DFT results

With r2SCAN meta-GGA, we obtain for tetragonal Y₂Co₁₄B (P4₂/mnm, no. 136) (elements: metals) a lowest antisite pair formation energy of 1.62 eV. With r2SCAN+rVV10, we obtain for tetragonal La₄GeS₃ (I4/mmm, no. 139) an atomic volume of 27 Å3/atom. With r2SCAN meta-GGA, we obtain for tetragonal Be₄GeN₄ (P4₂/nmc, no. 137) a net spin moment of 0.0 μB/atom. Calculations on orthorhombic ScRh₅ (Cmmm, no. 65) with r2SCAN meta-GGA yield an enthalpy of formation of -0.4 eV/atom. With r2SCAN meta-GGA, we obtain for tetragonal HfW₈Al (P4/m, no. 83) a bulk modulus B of 261 GPa. Calculations on the (001) surface of NiMnF8 (P-421m) with HSE06, as a correction to r2SCAN+rVV10 yield an IP_HSE06 of 11.97 eV and a hybrid-functional (HSE06) electron affinity at the most stable facet of 8.84 eV. With r2SCAN meta-GGA, we obtain for cubic Hf₆Nb₂C₇ (Fm-3m, no. 225) a bulk modulus B of 242 GPa. Calculations on the (105) face of monoclinic Ca₁₀As₂S₇ (C2/m, no. 12) with r2SCAN meta-GGA (remark: may be polar) yield a surface energy σ of 0.6 J m-2. Calculations on orthorhombic TaPd₂Cu (Pmmn, no. 59) with r2SCAN meta-GGA yield an enthalpy of formation of -0.3 eV/atom. With r2SCAN meta-GGA, we obtain for orthorhombic Co₃BeGe₂ (Amm2, no. 38) a maximum local magnetic moment of 1.22 μB, a saturation magnetization of 0.00 T, an absolute value of the spin polarization at E_F of 0.00 % and an energy of the lowest non-ferromagnetic order relative to the ferromagnetic state of -11 meV per magnetic atom. With r2SCAN meta-GGA, we obtain for hexagonal BaSc₈Zr₃₁ (P-6m2, no. 187) a bulk modulus B of 82 GPa. With r2SCAN+U, we obtain for triclinic Fe₇In(P₂O₇)₄ (P1, no. 1) an enthalpy of formation of -2.2 eV/atom. Calculations on monoclinic BaAlGeN₃ (P2₁, no. 4) with HSE06 hybrid DFT yield an atomic volume of 14 Å3/atom. With the study of doping limits (r2SCAN, against HSE06's band edges), we obtain for Tl2Pt2O7 (Fd-3m) a p-type dopability limit above the valence band edge of 0.60 eV and an n-type doping limit (E_CBM − E_F) of -1.02 eV. With r2SCAN meta-GGA, we obtain for the (111) face of orthorhombic Ta₂NiRhBe₂ (Cmcm, no. 63) (spin polarization neglected) a work function Φ of 4.3 eV. Calculations on orthorhombic ZnGaSbTe (Pmn2₁, no. 31) with r2SCAN+rVV10 yield a rigidity modulus of 29 GPa and a Young's modulus of elasticity of 75 GPa. With r2SCAN meta-GGA, we obtain for the (100) face of monoclinic SrSiN₂ (P2₁/c, no. 14) an adsorption energy of intact H₂ (r²SCAN) of -0.10 eV. Calculations on monoclinic Cr₄V₁₆AsTe₁₅ (Pm, no. 6) with r2SCAN meta-GGA yield a ρ_calc of 6.40 g/cm^3, an energy above the lowest-energy combination of other phases of 101 meV/atom, a cohesive energy of 3.95 eV/atom and a density of states at the Fermi energy of 0.22 per eV per atom. Calculations on the (001) surface of Cs2K5SbTe2 (I4/mmm) with HSE06, as a correction to r2SCAN+rVV10 yield an IP_HSE06 of 2.31 eV and a hybrid-functional (HSE06) electron affinity at the most stable facet of 0.61 eV. With band alignment in G0W0 (on r2SCAN's bands), we obtain for the (001) surface of Ba8Bi4Rh3IrO20 (P1) (remark: from the mean of two faces 0.6 eV apart) an E_vac − E_VBM at the G0W0 level of 2.85 eV and a G0W0 electron affinity of 1.95 eV. Calculations on orthorhombic Ba₃OTe₂ (Pnma, no. 62) with r2SCAN+rVV10 yield a bulk modulus B of 33 GPa. Calculations on rhombohedral AcHf₂NbN₄ (R-3m, no. 166) with r2SCAN meta-GGA yield an atomic volume of 13 Å3/atom. With r2SCAN meta-GGA, we obtain for the (111) face of pyrochlore yttrium zirconate a surface energy σ of 1.0 J m-2. Calculations on tetragonal SbB₄As₃O₁₆ (P-4, no. 81) with r2SCAN meta-GGA yield an atomic volume of 12 Å3/atom.